BaCuBiSe3 (barium copper bismuth selenide) (P21/m, #11), (010)-oriented surface, film thickness 10.4 Å; DFT (LDA) (remark: doubtful: it includes the strain energy of another functional's geometry); surface formation energy: 0.61 J/m2
Ir4Cu3Pd (C222); DFT-HSE06; mean atomic volume: 13.3 Å^3/atom
MgMoF6 (magnesium molybdenum fluoride) (C2/m, #12); CHGNet 0.3.0+D3(BJ) (machine-learned potential); lowest ω_opt(Γ) (< 0 if imaginary): 64.30 cm-1
KCoCl3 (P63/mmc), (10-10) surface, 5.9 Å film; DFT-PBEsol; surface formation energy: 0.11 J/m2
Cs2GeAs2 (Ibam, #72), Te_As defect, 1 out of 12; r2SCAN+rVV10 (remark: doubtful: it includes the strain energy of another functional's geometry); ΔE_sub: -0.08 eV
Hf2ZrTi3N6 (P3m1), Ta substituting for Hf (site 2 of 2), 1 in 8; r2SCAN+D3(BJ) (remark: doubtful: the average over energy may be far from the value at the Fermi level itself, and can even change the other way); density of states within about 0.4 eV of the Fermi energy: 0.312 states/eV per atom
Ta2WB2 (tantalum tungsten boride), (100)-oriented film, thickness ≈ 12 Å, indices referred to the ordered cell, Ti substituted for the outermost Ta; HSE12s; density of states within about 0.2 eV of the Fermi energy: 0.367 states/eV per atom
RbInBiH (rubidium indium bismuth hydride) (R3m, #160), neutral V_Bi defect, 32-atom host supercell; DFT-r2SCAN (remark: doubtful: the moment doesn't fit the electron count, so bands are partly filled on this k-mesh); net spin magnetisation per cell: 0.556 μ_B; highest spin moment of any atom: 0.020 μ_B
Al7P2As5 (Cm); DFT-HSE06; theoretical largest energy gap near the Fermi level: 2.088 eV; theoretical energy gap between occupied and unoccupied states: 2.088 eV
BaSr2FeO5 (barium strontium iron oxide) (Immm, #71), (010)-oriented surface, film thickness 11.7 Å; DFT (LDA) (remark: doubtful: it includes the strain energy of another functional's geometry); surface formation energy: 1.46 J/m2
Al3B3As4Sb2 (P3m1, #156), Si_As defect (site 2 of 4), 1 out of 12; DFT-r2SCAN; ΔE_sub: 0.27 eV
Pu4SO3F4 (I-42m); DFT-r2SCAN (remark: doubtful); density of states within about 0.4 eV of the Fermi energy: 0.830 states/eV per atom; DOS spin polarization near EF: 100 %